Relaxed structures from a DFT study of interstitial B at the Si core of the Frank partial of vacancy type in SiC (P63mc)

They can include metastable forms and reference structures, such as a clean host or a free molecule. Learned potentials proposed many of the starting structures, and made any amorphous part.

The defect in the perfect supercell (BC384Si384, charge +3), relaxed in r2SCAN:
769
Lattice="15.992 -20.1532 0 15.992 20.1532 0 0 0 12.3107" pbc="T T T"
C 17.771 -15.719 0.006
Si 15.988 -15.09 0.007
C 10.66 -13.226 0.002
C 15.991 -13.223 0.002
C 21.319 -13.23 0
Si 14.209 -12.585 0.003
Si 19.55 -12.584 0.004
C 8.884 -10.701 0.002
C 14.214 -10.7 0.002
C 19.544 -10.699 0.002
Si 10.659 -10.075 0.003
Si 15.99 -10.07 0.003
Si 21.324 -10.072 0.002
C 10.661 -8.189 0.002
C 15.991 -8.188 0.002
C 21.321 -8.188 0.002
Si 7.109 -7.561 0.002
Si 12.438 -7.556 0.002
Si 17.768 -7.553 0.002
Si 23.098 -7.557 0.002
C 7.108 -5.664 0.002
C 12.438 -5.663 0.002
C 17.768 -5.662 0.002
C 23.098 -5.663 0.002
Si 5.336 -5.049 0.004
Si 10.663 -5.04 0.002
Si 15.991 -5.037 0.002
Si 21.319 -5.038 0.002
Si 26.646 -5.045 0.002
C 5.333 -3.153 0.003
C 10.661 -3.151 0.002
C 21.321 -3.15 0.002
C 26.649 -3.151 0.003
C 15.991 -3.15 0.002
Si 3.568 -2.542 0.016
Si 8.89 -2.522 0.002
Si 14.215 -2.518 0.002
Si 19.542 -2.518 0.002
Si 24.867 -2.522 0.002
C 3.565 -0.636 0.019
C 8.884 -0.626 0.002
C 14.214 -0.624 0.002
C 19.544 -0.624 0.002
C 24.873 -0.626 0.002
C 30.185 -0.636 0.003
Si 5.356 -0.011 0.008
Si 10.667 -0.001 0.002
Si 15.992 0 0.002
Si 21.318 0 0.002
Si 26.639 -0.003 0.004
C 10.658 1.887 0.002
C 15.991 1.889 0.002
C 21.321 1.888 0.002
C 26.648 1.886 0.003
Si 12.44 2.52 0.002
Si 17.767 2.52 0.002
Si 23.093 2.52 0.003
Si 28.403 2.527 0.007
C 7.102 4.412 0.001
C 12.436 4.414 0.002
C 17.768 4.415 0.002
C 23.098 4.414 0.002
C 28.427 4.414 0.001
Si 5.336 5.043 0.009
Si 10.663 5.039 0.002
Si 15.991 5.037 0.002
Si 21.318 5.038 0.002
Si 26.639 5.044 0.003
C 10.66 6.927 0.002
C 15.991 6.928 0.002
C 21.322 6.927 0.002
Si 8.887 7.559 0.002
Si 14.215 7.556 0.002
Si 19.544 7.557 0.002
Si 24.87 7.56 0.002
C 8.883 9.452 0.002
C 14.214 9.454 0.002
C 19.545 9.454 0.002
Si 10.661 10.075 0.002
Si 15.991 10.072 0.002
Si 21.322 10.074 0.002
C 10.659 11.964 0.002
C 15.991 11.968 0.002
C 21.322 11.966 0.001
Si 12.434 12.59 0.002
Si 17.768 12.589 0.002
C 12.435 14.489 0.002
C 17.768 14.496 0.002
Si 15.991 15.102 0
C 15.992 17.027 0
Si 14.193 17.611 0.004
Si 17.82 -17.558 0.09
Si 15.938 20.066 0.089
C 15.111 -15.755 1.529
Si 13.316 -15.11 1.539
C 13.329 -13.231 1.54
C 18.657 -13.22 1.542
Si 11.544 -12.593 1.541
Si 16.88 -12.584 1.544
C 11.55 -10.703 1.541
C 16.879 -10.7 1.541
C 22.209 -10.702 1.54
Si 7.995 -10.078 1.541
Si 13.324 -10.073 1.542
Si 18.657 -10.07 1.541
C 7.996 -8.189 1.541
C 13.326 -8.189 1.541
C 18.656 -8.188 1.541
C 23.986 -8.189 1.541
Si 9.773 -7.558 1.541
Si 15.102 -7.554 1.541
Si 20.433 -7.555 1.541
Si 25.762 -7.56 1.541
C 9.773 -5.663 1.541
C 15.103 -5.663 1.541
C 20.433 -5.662 1.541
C 25.762 -5.663 1.541
Si 7.999 -5.043 1.542
Si 13.327 -5.038 1.541
Si 18.655 -5.037 1.541
Si 23.983 -5.04 1.541
C 2.667 -3.153 1.545
C 7.997 -3.152 1.541
C 13.326 -3.15 1.541
C 23.986 -3.151 1.541
C 29.315 -3.154 1.543
C 18.656 -3.15 1.541
Si 6.228 -2.527 1.544
Si 11.552 -2.52 1.541
Si 16.879 -2.518 1.541
Si 22.205 -2.519 1.541
Si 27.53 -2.527 1.542
C 6.221 -0.627 1.544
C 11.549 -0.625 1.541
C 16.879 -0.624 1.541
C 22.209 -0.624 1.541
C 27.536 -0.627 1.541
Si 8.006 -0.003 1.542
Si 13.329 0 1.541
Si 18.655 0 1.541
Si 23.98 -0.001 1.542
C 7.988 1.887 1.538
C 13.324 1.888 1.541
C 18.656 1.889 1.541
C 23.987 1.887 1.541
C 29.332 1.879 1.525
Si 9.776 2.521 1.539
Si 15.104 2.52 1.541
Si 20.431 2.52 1.541
Si 25.754 2.521 1.543
C 4.441 4.415 1.544
C 9.77 4.414 1.54
C 15.102 4.415 1.541
C 20.433 4.414 1.541
C 25.764 4.413 1.542
Si 8 5.041 1.542
Si 13.327 5.038 1.541
Si 18.655 5.037 1.541
Si 23.981 5.04 1.542
C 7.994 6.926 1.54
C 13.325 6.927 1.541
C 18.656 6.927 1.541
C 23.987 6.926 1.541
Si 6.223 7.561 1.541
Si 11.551 7.557 1.541
Si 16.879 7.556 1.541
Si 22.207 7.557 1.541
C 11.549 9.453 1.541
C 16.879 9.454 1.541
C 22.21 9.453 1.541
Si 7.996 10.077 1.541
Si 13.326 10.073 1.541
Si 18.656 10.072 1.541
C 13.326 11.966 1.541
C 18.656 11.967 1.54
Si 15.102 12.59 1.54
Si 20.435 12.59 1.542
C 15.103 14.497 1.538
C 20.435 14.49 1.541
Si 13.319 15.104 1.542
Si 18.661 15.1 1.545
Si 15.086 -17.626 1.565
Si 18.672 -15.089 1.559
C 0.897 -0.635 1.559
Si 2.676 -0.008 1.555
Si 29.296 -0.012 1.555
C 2.675 1.884 1.558
Si 4.461 2.529 1.556
Si 16.887 17.61 1.557
C 16.001 -18.273 3.066
Si 17.776 -17.624 3.096
C 17.772 -15.739 3.081
Si 15.997 -15.109 3.084
C 10.662 -13.228 3.08
C 15.99 -13.231 3.077
C 21.322 -13.225 3.08
Si 14.211 -12.591 3.081
Si 19.551 -12.584 3.083
C 8.884 -10.702 3.079
C 14.214 -10.703 3.079
C 19.545 -10.698 3.08
Si 10.659 -10.076 3.08
Si 15.989 -10.072 3.08
Si 21.324 -10.073 3.08
C 10.661 -8.19 3.08
C 15.991 -8.189 3.08
C 21.321 -8.188 3.079
Si 7.108 -7.561 3.08
Si 12.438 -7.556 3.08
Si 17.768 -7.554 3.08
Si 23.098 -7.557 3.08
C 7.108 -5.664 3.08
C 12.438 -5.663 3.08
C 17.768 -5.662 3.08
C 23.098 -5.663 3.08
Si 5.335 -5.046 3.081
Si 10.663 -5.04 3.08
Si 15.991 -5.037 3.08
Si 21.319 -5.038 3.08
Si 26.647 -5.044 3.08
C 5.332 -3.152 3.08
C 10.662 -3.151 3.08
C 21.321 -3.15 3.08
C 26.651 -3.152 3.08
C 15.991 -3.15 3.08
Si 3.562 -2.529 3.085
Si 8.89 -2.522 3.08
Si 14.215 -2.518 3.08
Si 19.543 -2.518 3.08
Si 24.869 -2.522 3.08
C 3.555 -0.626 3.081
C 8.884 -0.625 3.08
C 14.214 -0.624 3.08
C 19.545 -0.624 3.08
C 24.875 -0.625 3.08
C 30.206 -0.629 3.08
Si 5.341 -0.004 3.083
Si 10.666 -0.001 3.08
Si 15.992 0 3.08
Si 21.318 0 3.08
Si 26.643 -0.004 3.082
C 5.333 1.886 3.082
C 10.658 1.888 3.078
C 15.99 1.889 3.08
C 21.323 1.888 3.08
C 26.66 1.886 3.076
Si 7.117 2.522 3.082
Si 12.44 2.52 3.079
Si 17.767 2.52 3.08
Si 23.095 2.52 3.081
Si 28.426 2.523 3.083
C 7.107 4.414 3.08
C 12.436 4.414 3.079
C 17.767 4.415 3.08
C 23.099 4.414 3.08
C 28.435 4.411 3.078
Si 5.341 5.046 3.084
Si 10.664 5.039 3.079
Si 15.991 5.037 3.08
Si 21.319 5.038 3.08
Si 26.647 5.041 3.079
C 10.66 6.926 3.079
C 15.991 6.927 3.08
C 21.322 6.927 3.08
Si 8.887 7.559 3.079
Si 14.215 7.556 3.08
Si 19.544 7.556 3.08
Si 24.872 7.559 3.08
C 8.883 9.452 3.079
C 14.214 9.453 3.08
C 19.545 9.453 3.079
Si 10.661 10.075 3.08
Si 15.991 10.072 3.079
Si 21.322 10.073 3.08
C 10.659 11.964 3.08
C 15.99 11.967 3.079
C 21.322 11.964 3.08
Si 12.435 12.59 3.08
Si 17.768 12.588 3.08
C 12.436 14.489 3.08
C 17.768 14.489 3.08
Si 15.991 15.102 3.082
C 15.99 16.999 3.082
Si 14.209 17.622 3.082
Si 15.983 20.141 3.096
Si 15.093 -17.628 4.619
C 15.106 -15.744 4.618
Si 13.323 -15.109 4.619
Si 18.667 -15.103 4.619
C 13.327 -13.229 4.619
C 18.657 -13.225 4.618
Si 11.545 -12.593 4.619
Si 16.88 -12.591 4.619
C 11.55 -10.702 4.619
C 16.879 -10.703 4.619
C 22.21 -10.7 4.619
Si 7.995 -10.078 4.619
Si 13.324 -10.074 4.619
Si 18.656 -10.071 4.619
C 7.996 -8.189 4.619
C 13.326 -8.189 4.619
C 18.655 -8.188 4.619
C 23.986 -8.188 4.619
Si 9.773 -7.558 4.619
Si 15.102 -7.554 4.619
Si 20.433 -7.555 4.619
Si 25.762 -7.56 4.619
C 9.773 -5.664 4.619
C 15.103 -5.663 4.619
C 20.433 -5.663 4.619
C 25.763 -5.664 4.619
Si 8 -5.043 4.619
Si 13.327 -5.038 4.619
Si 18.655 -5.037 4.619
Si 23.983 -5.04 4.619
C 2.666 -3.152 4.619
C 7.997 -3.151 4.619
C 13.326 -3.15 4.619
C 23.986 -3.151 4.619
C 29.316 -3.153 4.619
C 18.656 -3.15 4.619
Si 6.227 -2.525 4.619
Si 11.552 -2.519 4.619
Si 16.879 -2.518 4.619
Si 22.206 -2.519 4.619
Si 27.534 -2.525 4.619
C 0.891 -0.628 4.618
C 6.22 -0.626 4.619
C 11.549 -0.624 4.619
C 16.879 -0.624 4.619
C 22.21 -0.624 4.619
C 27.54 -0.627 4.619
Si 2.67 -0.005 4.618
Si 8.004 -0.002 4.619
Si 13.328 0 4.619
Si 18.655 0 4.619
Si 23.982 -0.001 4.619
Si 29.307 -0.008 4.619
C 2.668 1.885 4.618
C 7.996 1.887 4.619
C 13.323 1.889 4.619
C 18.656 1.889 4.619
C 23.992 1.888 4.619
C 29.323 1.883 4.619
Si 4.452 2.525 4.619
Si 9.778 2.521 4.619
Si 15.103 2.52 4.619
Si 20.431 2.52 4.619
Si 25.763 2.521 4.619
C 4.443 4.414 4.619
C 9.772 4.414 4.619
C 15.102 4.415 4.619
C 20.433 4.414 4.619
C 25.768 4.413 4.618
Si 8.002 5.042 4.619
Si 13.327 5.038 4.619
Si 18.655 5.038 4.619
Si 23.983 5.039 4.619
C 7.995 6.927 4.619
C 13.325 6.927 4.619
C 18.656 6.927 4.619
C 23.988 6.926 4.619
Si 6.224 7.563 4.619
Si 11.55 7.557 4.619
Si 16.879 7.556 4.619
Si 22.208 7.557 4.619
C 11.548 9.452 4.619
C 16.879 9.454 4.619
C 22.211 9.452 4.619
Si 7.997 10.078 4.619
Si 13.325 10.072 4.619
Si 18.656 10.072 4.619
C 13.325 11.964 4.619
C 18.657 11.965 4.619
Si 15.1 12.588 4.619
Si 20.435 12.59 4.619
C 15.101 14.489 4.619
C 20.434 14.49 4.619
Si 13.322 15.105 4.619
Si 18.66 15.104 4.619
Si 16.883 17.621 4.618
Si 17.776 -17.624 6.141
Si 15.983 20.141 6.14
C 16.001 -18.273 6.171
C 17.772 -15.739 6.156
Si 15.997 -15.109 6.154
C 10.662 -13.228 6.157
C 15.99 -13.232 6.16
C 21.322 -13.225 6.157
Si 14.211 -12.591 6.156
Si 19.551 -12.584 6.154
C 8.884 -10.702 6.157
C 14.214 -10.703 6.157
C 19.545 -10.698 6.157
Si 10.659 -10.076 6.157
Si 15.989 -10.072 6.156
Si 21.324 -10.073 6.157
C 10.661 -8.19 6.157
C 15.991 -8.189 6.157
C 21.321 -8.188 6.157
Si 7.108 -7.561 6.157
Si 12.438 -7.556 6.157
Si 17.768 -7.554 6.157
Si 23.098 -7.557 6.157
C 7.108 -5.664 6.157
C 12.438 -5.663 6.157
C 17.768 -5.662 6.157
C 23.098 -5.663 6.157
Si 5.335 -5.046 6.156
Si 10.663 -5.04 6.157
Si 15.991 -5.037 6.157
Si 21.319 -5.038 6.157
Si 26.647 -5.044 6.157
C 5.332 -3.152 6.157
C 10.662 -3.151 6.157
C 21.321 -3.15 6.157
C 26.651 -3.152 6.157
C 15.991 -3.15 6.157
Si 3.562 -2.529 6.152
Si 8.89 -2.522 6.157
Si 14.215 -2.518 6.157
Si 19.543 -2.518 6.157
Si 24.869 -2.522 6.157
C 3.555 -0.626 6.155
C 8.884 -0.625 6.157
C 14.214 -0.624 6.157
C 19.545 -0.624 6.157
C 24.875 -0.625 6.157
C 30.206 -0.629 6.157
Si 5.341 -0.004 6.154
Si 10.666 -0.001 6.157
Si 15.992 0 6.157
Si 21.318 0 6.157
Si 26.642 -0.004 6.155
C 5.333 1.886 6.155
C 10.658 1.888 6.159
C 15.99 1.889 6.157
C 21.323 1.888 6.157
C 26.66 1.886 6.161
Si 7.117 2.522 6.155
Si 12.44 2.52 6.158
Si 17.767 2.52 6.157
Si 23.095 2.52 6.156
Si 28.426 2.523 6.154
C 7.107 4.414 6.157
C 12.436 4.414 6.158
C 17.767 4.415 6.157
C 23.099 4.414 6.157
C 28.435 4.411 6.159
Si 5.341 5.046 6.153
Si 10.664 5.039 6.158
Si 15.991 5.037 6.157
Si 21.319 5.038 6.157
Si 26.647 5.041 6.157
C 10.66 6.926 6.158
C 15.991 6.927 6.157
C 21.322 6.927 6.157
Si 8.887 7.559 6.157
Si 14.215 7.556 6.157
Si 19.544 7.556 6.157
Si 24.872 7.559 6.157
C 8.883 9.452 6.158
C 14.214 9.453 6.157
C 19.545 9.453 6.157
Si 10.661 10.075 6.157
Si 15.991 10.072 6.157
Si 21.322 10.073 6.157
C 10.659 11.964 6.157
C 15.99 11.966 6.158
C 21.322 11.964 6.157
Si 12.435 12.59 6.157
Si 17.768 12.588 6.157
C 12.436 14.489 6.157
C 17.768 14.489 6.157
Si 15.991 15.102 6.155
C 15.99 16.999 6.155
Si 14.209 17.622 6.155
Si 15.087 -17.627 7.674
C 15.112 -15.756 7.708
Si 13.316 -15.11 7.698
Si 18.672 -15.09 7.678
C 13.329 -13.231 7.697
C 18.657 -13.22 7.695
Si 11.545 -12.593 7.696
Si 16.88 -12.584 7.693
C 11.55 -10.703 7.696
C 16.879 -10.7 7.696
C 22.209 -10.702 7.697
Si 7.995 -10.078 7.696
Si 13.324 -10.073 7.695
Si 18.657 -10.07 7.695
C 7.996 -8.189 7.696
C 13.326 -8.189 7.696
C 18.656 -8.188 7.696
C 23.986 -8.189 7.696
Si 9.773 -7.558 7.696
Si 15.102 -7.554 7.696
Si 20.433 -7.555 7.696
Si 25.762 -7.56 7.696
C 9.773 -5.663 7.696
C 15.103 -5.663 7.696
C 20.433 -5.662 7.696
C 25.762 -5.664 7.696
Si 7.999 -5.043 7.695
Si 13.327 -5.038 7.696
Si 18.655 -5.037 7.696
Si 23.983 -5.04 7.696
C 2.667 -3.153 7.692
C 7.997 -3.152 7.696
C 13.326 -3.15 7.696
C 23.986 -3.151 7.696
C 29.315 -3.154 7.694
C 18.656 -3.15 7.696
Si 6.228 -2.527 7.693
Si 11.552 -2.52 7.696
Si 16.879 -2.518 7.696
Si 22.205 -2.519 7.696
Si 27.53 -2.527 7.695
C 0.897 -0.635 7.678
C 6.221 -0.627 7.693
C 11.549 -0.625 7.696
C 16.879 -0.624 7.696
C 22.209 -0.624 7.696
C 27.536 -0.627 7.696
Si 2.676 -0.009 7.681
Si 8.006 -0.003 7.695
Si 13.329 0 7.696
Si 18.655 0 7.696
Si 23.98 -0.001 7.695
Si 29.296 -0.012 7.682
C 2.675 1.884 7.679
C 7.988 1.887 7.699
C 13.324 1.888 7.696
C 18.656 1.889 7.696
C 23.987 1.887 7.696
C 29.333 1.88 7.713
Si 4.461 2.529 7.682
Si 9.776 2.521 7.698
Si 15.104 2.52 7.696
Si 20.431 2.52 7.696
Si 25.754 2.521 7.694
C 4.441 4.415 7.693
C 9.77 4.414 7.697
C 15.102 4.415 7.696
C 20.433 4.414 7.696
C 25.764 4.413 7.695
Si 8 5.041 7.695
Si 13.327 5.038 7.696
Si 18.655 5.037 7.696
Si 23.981 5.04 7.695
C 7.994 6.926 7.697
C 13.325 6.927 7.696
C 18.656 6.927 7.696
C 23.987 6.926 7.696
Si 6.223 7.561 7.696
Si 11.551 7.557 7.696
Si 16.879 7.556 7.696
Si 22.207 7.557 7.696
C 11.549 9.453 7.696
C 16.879 9.454 7.696
C 22.21 9.453 7.696
Si 7.996 10.077 7.696
Si 13.326 10.073 7.696
Si 18.656 10.072 7.696
C 13.326 11.966 7.696
C 18.656 11.966 7.697
Si 15.102 12.59 7.697
Si 20.435 12.59 7.695
C 15.103 14.497 7.698
C 20.435 14.49 7.696
Si 13.319 15.104 7.695
Si 18.661 15.1 7.692
Si 16.887 17.61 7.68
Si 17.82 -17.558 9.147
Si 15.938 20.066 9.148
C 17.77 -15.719 9.231
Si 15.988 -15.09 9.23
C 10.66 -13.226 9.235
C 15.991 -13.223 9.235
C 21.319 -13.23 9.237
Si 14.209 -12.585 9.234
Si 19.55 -12.584 9.233
C 8.884 -10.701 9.235
C 14.214 -10.7 9.235
C 19.544 -10.699 9.235
Si 10.659 -10.075 9.234
Si 15.99 -10.07 9.234
Si 21.324 -10.073 9.235
C 10.661 -8.189 9.235
C 15.991 -8.188 9.235
C 21.321 -8.188 9.235
Si 7.109 -7.561 9.235
Si 12.438 -7.556 9.235
Si 17.768 -7.553 9.235
Si 23.098 -7.557 9.235
C 7.108 -5.664 9.235
C 12.438 -5.663 9.235
C 17.768 -5.662 9.235
C 23.098 -5.663 9.235
Si 5.336 -5.049 9.233
Si 10.663 -5.04 9.235
Si 15.991 -5.037 9.235
Si 21.319 -5.038 9.235
Si 26.646 -5.045 9.235
C 5.333 -3.153 9.234
C 10.661 -3.151 9.235
C 21.321 -3.15 9.235
C 26.649 -3.151 9.234
C 15.991 -3.15 9.235
Si 3.568 -2.542 9.22
Si 8.89 -2.522 9.235
Si 14.215 -2.518 9.235
Si 19.542 -2.518 9.235
Si 24.867 -2.522 9.235
C 3.565 -0.636 9.217
C 8.884 -0.626 9.235
C 14.214 -0.624 9.235
C 19.544 -0.624 9.235
C 24.873 -0.626 9.235
C 30.184 -0.636 9.234
Si 5.356 -0.011 9.229
Si 10.667 -0.001 9.235
Si 15.992 0 9.235
Si 21.318 0 9.235
Si 26.639 -0.003 9.233
C 5.307 1.88 9.238
C 10.658 1.887 9.236
C 15.991 1.889 9.235
C 21.321 1.888 9.235
C 26.648 1.886 9.234
Si 7.115 2.523 9.238
Si 12.44 2.52 9.235
Si 17.767 2.52 9.235
Si 23.093 2.52 9.234
Si 28.403 2.527 9.23
C 7.102 4.412 9.236
C 12.436 4.414 9.235
C 17.768 4.415 9.235
C 23.098 4.414 9.235
C 28.427 4.414 9.236
Si 5.336 5.043 9.228
Si 10.663 5.039 9.235
Si 15.991 5.037 9.235
Si 21.318 5.038 9.235
Si 26.639 5.044 9.234
C 10.66 6.927 9.235
C 15.991 6.928 9.235
C 21.322 6.927 9.235
Si 8.887 7.559 9.235
Si 14.215 7.556 9.235
Si 19.544 7.557 9.235
Si 24.87 7.56 9.235
C 8.883 9.452 9.235
C 14.214 9.454 9.235
C 19.545 9.454 9.235
Si 10.661 10.075 9.235
Si 15.991 10.072 9.235
Si 21.322 10.074 9.235
C 10.659 11.964 9.235
C 15.991 11.968 9.235
C 21.322 11.966 9.236
Si 12.434 12.59 9.235
Si 17.768 12.589 9.235
C 12.435 14.489 9.235
C 17.768 14.496 9.235
Si 15.991 15.102 9.237
C 15.992 17.027 9.237
Si 14.193 17.611 9.233
C 16.057 -18.316 9.348
B 16.881 -18.895 10.774
Si 14.997 -17.559 10.773
C 15.098 -15.719 10.774
Si 13.299 -15.091 10.774
Si 18.665 -15.09 10.774
C 13.324 -13.22 10.774
C 18.656 -13.223 10.774
Si 11.54 -12.587 10.774
Si 16.88 -12.583 10.774
C 11.549 -10.699 10.774
C 16.879 -10.699 10.774
C 22.209 -10.702 10.774
Si 7.995 -10.078 10.774
Si 13.323 -10.072 10.774
Si 18.657 -10.07 10.774
C 7.996 -8.189 10.774
C 13.326 -8.188 10.774
C 18.656 -8.187 10.774
C 23.986 -8.189 10.774
Si 9.773 -7.558 10.774
Si 15.102 -7.554 10.774
Si 20.433 -7.554 10.774
Si 25.762 -7.56 10.774
C 9.773 -5.663 10.774
C 15.103 -5.662 10.774
C 20.433 -5.662 10.774
C 25.762 -5.663 10.774
Si 8 -5.044 10.774
Si 13.327 -5.038 10.774
Si 18.655 -5.037 10.774
Si 23.983 -5.041 10.774
C 7.997 -3.152 10.774
C 13.326 -3.15 10.774
C 23.985 -3.151 10.774
C 29.312 -3.154 10.774
C 2.662 -3.126 10.774
C 18.656 -3.15 10.774
Si 6.228 -2.529 10.774
Si 11.552 -2.52 10.774
Si 16.879 -2.518 10.774
Si 22.205 -2.519 10.774
Si 27.526 -2.527 10.774
C 6.219 -0.628 10.774
C 11.549 -0.625 10.774
C 16.879 -0.624 10.774
C 22.209 -0.625 10.774
C 27.537 -0.626 10.774
C 0.887 -0.482 10.774
Si 2.768 -0.087 10.774
Si 8.007 -0.004 10.774
Si 13.329 0 10.774
Si 18.655 0 10.774
Si 23.979 -0.001 10.774
Si 29.293 -0.009 10.774
C 2.526 1.835 10.774
C 7.99 1.885 10.774
C 13.325 1.888 10.774
C 18.656 1.889 10.774
C 23.986 1.887 10.774
C 29.297 1.883 10.774
Si 4.474 2.528 10.774
Si 9.778 2.52 10.774
Si 15.104 2.52 10.774
Si 20.43 2.52 10.774
Si 25.752 2.522 10.774
C 4.425 4.399 10.774
C 9.769 4.413 10.774
C 15.102 4.415 10.774
C 20.433 4.414 10.774
C 25.763 4.414 10.774
Si 8 5.042 10.774
Si 13.327 5.038 10.774
Si 18.655 5.038 10.774
Si 23.979 5.04 10.774
C 7.994 6.926 10.774
C 13.325 6.927 10.774
C 18.656 6.928 10.774
C 23.987 6.927 10.774
Si 6.223 7.562 10.774
Si 11.551 7.557 10.774
Si 16.879 7.556 10.774
Si 22.207 7.558 10.774
C 11.549 9.453 10.774
C 16.88 9.454 10.774
C 22.211 9.453 10.774
Si 7.996 10.077 10.774
Si 13.326 10.073 10.774
Si 18.657 10.072 10.774
C 13.325 11.966 10.774
C 18.656 11.968 10.774
Si 15.101 12.589 10.774
Si 20.434 12.591 10.774
C 15.102 14.496 10.774
C 20.431 14.497 10.774
Si 13.317 15.101 10.774
Si 18.656 15.102 10.774
Si 16.88 17.588 10.774
C 16.058 -18.316 12.197
C 5.307 1.88 12.309
Si 7.115 2.523 12.309
